First-principles data

With r2SCAN+rVV10, we obtain for monoclinic ordered Ba3As1.5P0.5 (space group P21/c) a Ba 5p orbital occupancy per atom of 6.0, a Ba 5p-band center vs. VBM (occupied states) of -13.08 eV, an As 4s orbital occupancy per atom of 1.8, an As 4s-band center vs. VBM (occupied states) of -8.67 eV, an As 4p orbital occupancy per atom of 4.9 and an As 4p-band center vs. VBM (occupied states) of -0.71 eV.